{"compound": "WO2Cl2 + GeH4 → WH(O)2Cl + GeH3Cl (gas-phase ligand exchange)", "method": "PBE0-D3(BJ)//ωB97X-D3(BJ)", "remark": "not checked against measurements", "enthalpy of the singlet transition state relative to the separated reactants at 298 K [kJ mol⁻¹]": 110.5}
{"compound": "gas-phase formation of ZrBrF3 and HF from ZrF4 and HBr by protonolysis", "method": "PW6B95-D3(BJ)//ωB97X-D3(BJ)", "remark": "the same calculation in ωB97M-V missed its lab check on activation energies; the saddle lies below the separated products", "enthalpy of the singlet transition state relative to the separated reactants at 298 K [kJ mol⁻¹]": 18.1}
{"compound": "TiHI3 + SiH4 → TiH2I2 + SiH3I (gas-phase ligand exchange)", "method": "ωB97M-V//ωB97X-D3(BJ)", "remark": "not checked against measurements; the saddle lies below the separated products", "enthalpy of the singlet transition state relative to the separated reactants at 298 K [kJ mol⁻¹]": 74.2}
{"compound": "gas-phase oxygen transfer Rh(acac)(cod) + N2O → RhO(acac)(cod) + N2", "system": "acac: acetylacetonate, cod: 1,5-cyclooctadiene", "method": "r2SCAN-D4//ωB97X-D3(BJ)", "remark": "the same calculation in ωB97M-V missed its lab check on activation energies; a far lower saddle may exist", "enthalpy of activation at 298 K (triplet pathway, from separated reactants) [kJ mol⁻¹]": 150.9}